* Bi2Si3O9 (P63/m), W substituting for Si, 1 in 6: DFT (LDA) total magnetic moment per cell 2 μ_B, largest on-site spin moment 1.338 μ_B
* orthorhombic Cd$_2$SSe (Pmm2, no. 25), Cl at the S position (site 2 of 2), 1 in 6: DFT-r2SCAN a-axis length 4.291 Å, lattice parameter b 12.82 Å, length of lattice vector c 6.067 Å, mean dopant–neighbour distance over the 4 closest atoms 2.795 Å, ΔV$_{atom}$/V$_{atom}$ 2.539 %
* cubic Mn$_{11}$Si$_5$ (Pm$\bar{3}$m, no. 221), Al at the Si position (site 1 of 3), 1 in 10: DFT-PBEsol (remark: doubtful) electronic density of states near the Fermi level (within about 0.4 eV) 1.034 states/eV per atom, spin polarization ratio near the Fermi energy 58.82 %, total magnetic moment per cell 2.163 μ_B, largest on-site spin moment 2.180 μ_B
* Mg2ZnBN3 (P63/mmc): optB88-vdW calculated width of the largest electronic gap close to E$_F$ 1.086 eV, calculated energy gap between occupied and unoccupied states 1.086 eV
* monoclinic IrNi$_4$Pd$_3$Si$_8$ (Cm, no. 8), neutral Ni vacancy defect (site 2 of 3), 32-atom cell: HISS electronic density of states near the Fermi level (within about 0.4 eV) 0.223 states/eV per atom
* orthorhombic Au$_8$CuIn$_2$(001) surface (Immm, no. 71), 5.9 Å film: DFT-r2SCAN average distance from each atom to its closest neighbor 2.769 Å, extent of the slab's atomic coordinates along the surface normal 3.965 Å, minimum interatomic distance 2.705 Å
* YNi2CuGa4 (R-3m): DFT-PBEsol C$_{33}$ 149.1 GPa, C$_{44}$ 49.47 GPa, VRH Poisson's ratio 0.333, isotropic aggregate V$_P$ 4.721 km/s, transverse sound velocity v$_t$ of the polycrystalline aggregate 2.365 km/s, Debye temperature Θ$_D$ from the average sound velocity 320.1 K
* orthorhombic NbO$_8$TaV$_2$ (Cmm2, no. 35), neutral Nb-on-vanadium antisite defect (site 2 of 2), 24-atom cell, from the pure elements: TPSS (remark: doubtful: it includes the strain energy of another functional's geometry) E$_{form}$ 0.30 eV
* rhombohedral Ba$_2$PdSe (R$\bar{3}$m, no. 166), neutral Pd vacancy defect, 28-atom cell: DFT-HSE06 (remark: doubtful: the moment doesn't fit the electron count, so bands are partly filled on this k-mesh) calculated width of the largest electronic gap close to E$_F$ 0.481 eV, calculated energy gap between occupied and unoccupied states 0.000 eV, total magnetic moment per cell 1 μ_B, largest on-site spin moment 0.013 μ_B
* orthorhombic MoNi$_5$Pt$_6$(001) surface (Immm, no. 71), 17.1 Å film: DFT-r2SCAN net magnetic moment μ 0.34 Bohr magnetons per atom
* trigonal Mo$_4$SSe$_5$Te$_2$ (P3m1, no. 156), neutral Mo vacancy defect (site 4 of 4), 36-atom cell, from the pure elements: MACE-MPA-0+D3(BJ) (machine-learned potential) E$_{form}$ 2.93 eV
* monoclinic CdPb$_3$SeTe$_3$(010) surface (Cm, no. 8), 6.6 Å film: DFT-r2SCAN IP 4.86 eV